First-principles data

| Crystal | Space group | Case | Functional | Result |
|---|---|---|---|---|
| HfTi2N4 | Cmcm | - | r2SCANh | ΔE_f -1.77 eV/atom |
| Ga5As3Te3 | Cm | - | r2SCAN+rVV10 | theoretical density 5.55 g cm⁻³; E_compound − E_competing phases 26 meV per atom; cohesive energy per atom 3.28 eV/atom |
| Y6In2O | Fm-3m | face: (1 0 0) | r²SCAN | surface energy of the most stable (100) termination 0.85 J m-2; (100) work function for the energetically most favorable termination 2.99 eV |
| Bi2TiO5 | Cmc21 | - | GGA-PBEsol | ΔE_f -1.97 eV/atom |